Computed values

| Compound | System | Theory | Remark | Result |
|---|---|---|---|---|
| ZnSe (space group F-43m) doped with As to 1.4×10²¹ cm⁻³ (6.25% substitution of Se) | periodically repeated neutral dopants, lattice constants fixed at the undoped r2SCAN values, no SOC | r²SCAN | the same calculation in HSE06 missed its lab check | optical band gap widening 0.227 eV |
| GaSb (space group F-43m) doped with S to 1.1×10²¹ cm⁻³ (6.25% substitution of Sb) | periodically arranged neutral impurities, cell dimensions from r2SCAN+rVV10 for the undoped crystal, no spin-orbit interaction | LAK on r2SCAN geometries | the same calculation in HSE06 missed its lab check; the sampled k-points may miss some valleys | increase in the absorption threshold energy on adding the same number of electrons to the undoped host in jellium 0.605 eV; optical effective mass for the same electron doping modelled by a uniform neutralising background instead of dopants 0.211 m_e; bare plasma frequency ωp of the dopant-free host with equally many electrons in jellium 2.68 eV |
| Ta_Sn-doped Zn₂SnO₄ (P₄₁₂₂) at 25% site fraction, 3.1×10²¹ Ta/cm³ | periodically repeated neutral dopants, lattice constants fixed at the undoped r2SCAN values, no SOC | TASK on r2SCAN geometries | the same calculation in HSE06 missed its lab check; dopant states pin the Fermi level, so the carrier count is an estimate | shift of the absorption onset to higher energy on filling the rigid bands of the undoped host with as many electrons 1.484 eV; optical effective mass of the undoped host in the rigid-band approximation at the same electron concentration 0.541 m_e; rigid-band unscreened plasma energy of the pristine host at equal electron density 2.29 eV |
| GaAlAs₂ (P-4m2) doped with silicon to 6.8×10²⁰ cm⁻³ (3.12% of the arsenic sites) | non-SOC calculation, ordered alloy host at its undoped r2SCAN lattice constants, periodic neutral impurity array | HSE06 on r2SCAN geometries | this method missed its lab check | optical band gap widening 0.179 eV; hole optical effective mass 0.486 m_e; unscreened plasma frequency 1.39 eV |
| cubic ZnS (F-43m) containing 1.6×10²¹ cm⁻³ substitutional I on S sites (6.25% site fraction) | periodically repeated neutral dopants, lattice constants fixed at the undoped r2SCAN values, no SOC | HSE06 on r2SCAN geometries | this method missed its lab check; the sampled k-points may miss some valleys | increase in the absorption threshold energy on adding the same number of electrons to the undoped host in jellium 1.252 eV; optical effective mass for the same electron doping modelled by a uniform neutralising background instead of dopants 0.462 m_e; bare plasma frequency ωp of the dopant-free host with equally many electrons in jellium 2.18 eV |
| InN (P63mc) with Si on 1.39% of the In sites (4.5×10²⁰ cm⁻³) | periodic array of neutral dopants, at the undoped r2SCAN lattice, no spin-orbit coupling | LAK on r2SCAN geometries | the same calculation in HSE06 missed its lab check | shift of the absorption onset to higher energy on filling the rigid bands of the undoped host with as many electrons 1.280 eV; optical effective mass of the undoped host in the rigid-band approximation at the same electron concentration 0.325 m_e; rigid-band unscreened plasma energy of the pristine host at equal electron density 1.37 eV |
| AlN (space group P63mc) with 1.39% O occupancy of the N sites (6.7×10²⁰ O atoms per cm³) | periodically repeated neutral dopants, lattice constants fixed at the undoped r2SCAN values, no SOC | r²SCAN | the same calculation in HSE06 missed its lab check | shift of the absorption onset to higher energy on filling the rigid bands of the undoped host with as many electrons 0.816 eV; optical effective mass of the undoped host in the rigid-band approximation at the same electron concentration 0.452 m_e; rigid-band unscreened plasma energy of the pristine host at equal electron density 1.43 eV |
| Te-site-doped CdTe (F-43m) with 2.3×10²⁰ Br atoms per cm³ (1.56% of that sublattice) | periodically arranged neutral impurities, cell dimensions from r2SCAN+rVV10 for the undoped crystal, no spin-orbit interaction | TASK on r2SCAN geometries | the same calculation in HSE06 missed its lab check | shift of the absorption onset to higher energy on filling the rigid bands of the undoped host with as many electrons 0.731 eV; optical effective mass of the undoped host in the rigid-band approximation at the same electron concentration 0.298 m_e; rigid-band unscreened plasma energy of the pristine host at equal electron density 1.02 eV |
| heavily Cd-doped γ-InSe (R3m), [Cd] = 3.4×10²⁰ cm⁻³ (2% of In sites) | bulk, supercell with neutral dopants, site next to 3 Se and 1 In in the upper (+z) half-layer, fixed undoped r2SCAN+rVV10 lattice, Wyckoff site symmetry 3m, spin-orbit coupling omitted | TASK on r2SCAN+rVV10 geometries | the same calculation in HSE06 missed its lab check; another form is close in energy, and other methods may prefer it | absorption-edge blueshift of the pristine host in the rigid-band approximation (RBA) at equivalent hole doping 0.466 eV; optical mass m_opt of the pristine host in the rigid-band approximation (RBA) at equivalent hole doping 0.526 m_e; unscreened plasma energy of the undoped host in the rigid-band approximation at the same hole concentration 0.944 eV |
| In2O3 (Ia-3) with Br on 4.17% of the O sites (1.9×10²¹ cm⁻³) | periodic array of neutral dopants, at the undoped r2SCAN lattice, no spin-orbit coupling | TASK on r2SCAN geometries | the same calculation in HSE06 missed its lab check | shift of the absorption onset to higher energy on filling the rigid bands of the undoped host with as many electrons 1.623 eV; optical effective mass of the undoped host in the rigid-band approximation at the same electron concentration 0.461 m_e; rigid-band unscreened plasma energy of the pristine host at equal electron density 2.39 eV |
| γ-InSe (R3m) with Cd on 6.25% of the In sites (1.1×10²¹ cm⁻³) | bulk layered crystal, periodic array of neutral dopants, site beside 3 Se and 1 In (in its layer's lower half, along z), at the undoped r2SCAN+rVV10 lattice, site symmetry 3m, no spin-orbit coupling | r2SCAN on r2SCAN+rVV10 geometries | the same calculation in HSE06 missed its lab check; another form is close in energy, and other methods may prefer it | optical band gap widening 0.665 eV |
| InGaZnO₄ in the R3m structure with 2.78% I occupancy of the O positions (dopant density 1.4×10²¹ cm⁻³) | layered host with Ga and Zn in separate planes, neutral periodic dopants, site surrounded by 1 Ga and 3 Zn, undoped r2SCAN lattice kept, no SOC | HSE06 on r2SCAN geometries | this method missed its lab check | shift of the absorption onset to higher energy on filling the rigid bands of the undoped host with as many electrons 1.341 eV; optical effective mass of the undoped host in the rigid-band approximation at the same electron concentration 0.455 m_e; rigid-band unscreened plasma energy of the pristine host at equal electron density 2.03 eV |
| ZnTe (space group F-43m) doped with N to 1.1×10²¹ cm⁻³ (6.25% substitution of Te) | periodically arranged neutral impurities, cell dimensions from r2SCAN+rVV10 for the undoped crystal, no spin-orbit interaction | HSE06 on r2SCAN geometries | this method missed its lab check | absorption-edge blueshift of the pristine host in the rigid-band approximation (RBA) at equivalent hole doping 0.465 eV; optical mass m_opt of the pristine host in the rigid-band approximation (RBA) at equivalent hole doping 0.533 m_e; unscreened plasma energy of the undoped host in the rigid-band approximation at the same hole concentration 1.70 eV |
| heavily P-doped γ-InSe (R3m), [P] = 3.4×10²⁰ cm⁻³ (2% of Se sites) | bulk layered crystal, periodic neutral dopants, site beside 3 In (lower half of its layer, along z), undoped r2SCAN+rVV10 lattice, site symmetry 3m, no SOC | TASK on r2SCAN+rVV10 geometries | the same calculation in HSE06 missed its lab check; another form is close in energy, and other methods may prefer it | absorption-edge blueshift of the pristine host in the rigid-band approximation (RBA) at equivalent hole doping 0.466 eV; optical mass m_opt of the pristine host in the rigid-band approximation (RBA) at equivalent hole doping 0.526 m_e; unscreened plasma energy of the undoped host in the rigid-band approximation at the same hole concentration 0.944 eV |
| Te-site-doped ZnTe (F-43m) with 5.6×10²⁰ N atoms per cm³ (3.12% of that sublattice) | periodically arranged neutral impurities, cell dimensions from r2SCAN+rVV10 for the undoped crystal, no spin-orbit interaction | r²SCAN | the same calculation in HSE06 missed its lab check | absorption-edge blueshift of the pristine host in the rigid-band approximation (RBA) at equivalent hole doping 0.290 eV; optical mass m_opt of the pristine host in the rigid-band approximation (RBA) at equivalent hole doping 0.522 m_e; unscreened plasma energy of the undoped host in the rigid-band approximation at the same hole concentration 1.21 eV |
| ZnSe (space group F-43m) doped with N to 1.4×10²¹ cm⁻³ (6.25% substitution of Se) | periodically repeated neutral dopants, lattice constants fixed at the undoped r2SCAN values, no SOC | TASK on r2SCAN geometries | the same calculation in HSE06 missed its lab check | optical band gap widening 0.094 eV; hole optical effective mass 0.772 m_e; unscreened plasma frequency 1.57 eV |